Calculated properties

SiO2 on Si(001) under 1.5% biaxial tension, Si dangling bond (backed by three Si, a centre of the Pb family) near the interface, 0.9 Å from interface 1 on the Si side
functional: TASK
remark: one site in one model; one charge is only metastable; the same calculation in HSE06 failed its lab check
trap energy ET − EV for the +1/0 transition, referenced to the Si valence band: -0.44 eV